First-principles data

[r2SCAN+rVV10] polar orthorhombic (Pca21) Hf0.5Zr0.5O2 with Ge on 6.25% of the cation sites, clamped to the polar phase's (111) plane at 0% biaxial strain, in its own lowest orientation, one quasi-random Hf15Zr15Ge2O64 cell: effective coordination number of Ge = 5.6, mean bond length of Ge = 1.920 Å, effective coordination number of Hf = 6.5, mean bond length of Hf = 2.118 Å, effective coordination number of Zr = 6.6, mean bond length of Zr = 2.137 Å
[r2SCAN+rVV10] Ge-doped polar orthorhombic ZrO₂ (Pca2₁) with Ge on 6.25% of cation sites, clamped to the polar phase's (001) plane at -2% biaxial strain, in its own lowest orientation, one quasi-random Zr30Ge2O64 cell: effective coordination number of Ge = 5.6, mean bond length of Ge = 1.920 Å, effective coordination number of Zr = 6.5, mean bond length of Zr = 2.137 Å, effective coordination number of O = 3.2, mean bond length of O = 2.117 Å